We ran HSE06 hybrid DFT on HfO4Zr (Cmmm) (at 3 GPa) and found that its calculated min. direct gap is 5.244 eV. When ferroelectric LiNbO3 (R3c) is calculated with HSE06 hybrid DFT, the calculated min. direct gap is 5.173 eV. Measurements on it find a smallest direct gap of 4.0 eV (single crystal, 298 K, direct transition).